Computed values

Co2Pd2Fe (I4mm) was studied in HSE06 (remark: doubtful: it includes the strain energy of another functional's geometry), where its formation energy equals -0.2 eV/atom.

AuNCO (Cmcm, orthorhombic) was studied in r²SCAN+rVV10, where its formation energy equals 0.4 eV/atom.

Within LDA, Ni2CoTaSi5 (Imm2, orthorhombic) (remark: doubtful: it includes the strain energy of another functional's geometry) is found to have a formation energy of -0.5 eV/atom.

Within PET-OMat-S (machine-learned potential), In2Mn6N (P4/mmm, tetragonal) is found to have a formation energy of 0.0 eV/atom.

Within PBEsol, SnPdAgAu (Ama2, orthorhombic) is found to have a formation energy of -0.2 eV/atom.

Within LDA, InNiCo2 (P4/mmm, tetragonal) is found to have a formation energy of 0.1 eV/atom.

SrSO (Imm2, orthorhombic) was studied in r²SCAN, where its formation energy equals -1.9 eV/atom.

Within SCAN, SnSc4Sb2Se (I-42m, tetragonal) (remark: doubtful: it includes the strain energy of another functional's geometry) is found to have a formation energy of -0.6 eV/atom.

Within LDA, NbNaO2 (P-6m2, hexagonal) (remark: doubtful: it includes the strain energy of another functional's geometry) is found to have a formation energy of -2.5 eV/atom.

ZnYAlSeTe3 (P1) was studied in PBEsol, where its formation energy equals -0.7 eV/atom.

RuCo3Al4 (P4/mmm) was studied in LDA, where its formation energy equals -0.7 eV/atom.

InGa2Al2P5 (C222) was studied in HSE06, where its formation energy equals -0.5 eV/atom.

Within PET-OMat-S (machine-learned potential), Nb5W2 (R-3m) is found to have a formation energy of 0.0 eV/atom.

Within LDA, C2H4Sb4 (P2_1/c, monoclinic) (remark: doubtful: it includes the strain energy of another functional's geometry) is found to have a formation energy of 0.7 eV/atom.

Within PET-MAD-S 1.6 (machine-learned potential), PbAl8 (I4/mmm, tetragonal) is found to have a formation energy of 0.1 eV/atom.

UNi2Ge2 (I4/mmm) was studied in PBEsol (remark: not the ground state), where its formation energy equals -0.4 eV/atom.

Within r²SCAN+SOC, YRu3B2 (P6/mmm) is found to have a formation energy of -0.5 eV/atom.

Within RPA@r²SCAN, PdSrH6 (R-3m, rhombohedral) is found to have a formation energy of -0.2 eV/atom.

Within PBEsol, Cd2Si2PAs3 (Cm, monoclinic) (P1 order with 50% unlike pairs) is found to have a formation energy of 0.0 eV/atom.

Within HSE06, CdRb2GeSe4 (C2, monoclinic) is found to have a formation energy of -0.9 eV/atom.

Within r²SCAN, AlCsCl2Br2 (R3m, rhombohedral) is found to have a formation energy of -1.4 eV/atom.

Within LDA, Au3YSi2 (P6/mmm, hexagonal) is found to have a formation energy of -0.3 eV/atom.

Sn2CuTe3 (Immm, orthorhombic) was studied in LDA (remark: doubtful: it includes the strain energy of another functional's geometry), where its formation energy equals -0.1 eV/atom.

Li2BaGeSSe3 (P1, triclinic) was studied in r²SCAN, where its formation energy equals -1.4 eV/atom.

Ta3Sr4NaO12 (Im-3m, cubic) was studied in MACE-MPA-0 (machine-learned potential), where its formation energy equals -3.0 eV/atom.

ZrPt2Si3 (I4/mmm) was studied in r²SCAN, where its formation energy equals -0.8 eV/atom.

Within optB88-vdW, AlBa2O3Br (P4/nmm, tetragonal) (remark: doubtful: it includes the strain energy of another functional's geometry) is found to have a formation energy of -3.1 eV/atom.

Within AM05, MnCd2Bi3S6 (C2/m) (remark: not the ground state; doubtful: it includes the strain energy of another functional's geometry) is found to have a formation energy of -0.2 eV/atom.

SnPbLi2S2Se2 (P-42_1m, tetragonal) was studied in r²SCAN, where its formation energy equals -0.9 eV/atom.

Re4Fe2PtNi3 (P4mm) was studied in rMS-RPBEl (remark: doubtful: it includes the strain energy of another functional's geometry), where its formation energy equals 0.1 eV/atom.

Within PBEsol, Al2InTlPo4 (P4/mcc, tetragonal) is found to have a formation energy of -0.2 eV/atom.

C8H14O6Se2 (P-1) was studied in LDA (remark: doubtful: it includes the strain energy of another functional's geometry), where its formation energy equals -0.5 eV/atom.